Simulation summary

At the PET-OMat-S (machine-learned potential) level, cubic inverse perovskite Ca3GeO (+0.75% uniaxial strain along [001]) shows a lowest optical phonon frequency at Γ (imaginary shown as negative) of 100.8 cm⁻¹.

According to r2SCAN meta-GGA, AgCuSc2Se4 [I-42m, No. 121] (-0.75% uniaxial strain along [001]) has an average strain perpendicular to the loading direction of 0.300 %.